DFT results

When Zn₂ZrTiO₆ (space group C2/m, No. 12) is calculated with MACE-MPA-0 (machine-learned potential), the enthalpy of formation is -2.57 eV/atom.
We ran HSE06 hybrid DFT on GaAl2P2Sb (space group P3m1) (on the lattice of GaAl2P2As) and found that its computed energy band gap is 0.67 eV.